Task: estimate the PW6B95-D3(BJ)//ωB97X-D3(BJ) result for the gas-phase ligand exchange Ir(acac)(CO)2 + AlCl3 → IrCl(CO)2 + Al(acac)Cl2 (acac: acetylacetonate) (remark: not checked against measurements).
Answer: reaction enthalpy at 298 K -55.3 kJ/mol

Task: estimate the PBEsol ΔSCF on r²SCAN+rVV10 geometries result for a surface Co atom (bonded to 7 Si, and to As of the adsorbate; 0.4 Å below the adsorbate-free surface's top heavy atom) beside intact adsorbed AsH3 on clean CoSi2(111) surface with Si–Co–Si trilayer termination (adsorption density 0.91 nm⁻²) (remark: its lab check passed, but had no case like this; its calibration, in a metal, may not carry over).
Answer: core-level Co 2p3/2 binding energy (from the Fermi level, calibrated to one measured line) 778.51 eV